hydroxylated α-Al2O3(0001), with 15.3 bridging OH per nm², recoil ejection of OH from the surface, kick along the outward normal to the group OH as a whole, which has 2 O-Al bonds to the surface and whose O lies 0.86 Å below the highest atom, 1.37 nm² cell at 0 K, one trajectory after a recoil of 8.56 eV; r²SCAN molecular dynamics (remark: the fragment may still share charge with the slab where its flight was stopped); magnetization integrated over the atomic spheres of the OH at 5.57 fs: 0.00 μB; magnetization integrated over the atomic spheres of the OH at 11.6 fs: 0.00 μB; magnetization integrated over the atomic spheres of the OH at 17.11 fs: 0.00 μB; magnetization integrated over the atomic spheres of the OH at 24.38 fs: 0.00 μB; magnetization integrated over the atomic spheres of the OH at 32.21 fs: 0.00 μB; magnetization integrated over the atomic spheres of the OH at 39.7 fs: 0.00 μB